DFT results

[PBEsol ΔSCF on r2SCAN+rVV10 geometries] clean Mo(110), surface Mo atom (bonded to 10 Mo, and to C and S of the adsorbate; 0.2 Å above the adsorbate-free surface's top heavy atom) beside reacted thiophene (rearranged), coverage = 0.89/nm2 (remark: its lab check passed, but had no case like this; other products may be lower): Mo 3d5/2 core-level binding energy (CLBE, Fermi-level reference, aligned to one measured peak) = 227.77 eV, molybdenum 3d5/2 core-electron binding energy shift (ΔCEBE) from the same level in the substrate = -0.13 eV